Mg3In6Ga2 (No. 139) by r2SCAN meta-GGA => E_f 0.0 eV per atom
Ni3ZnB2 (No. 12) by r2SCAN meta-GGA => electric field gradient V_zz at Zn -3.85 ×10²¹ V/m², asymmetry parameter of the electric field gradient at Zn 0.18, Zn NQCC (absolute value) 11.4 MHz, highest ν_NQR(Zn) 3.38 MHz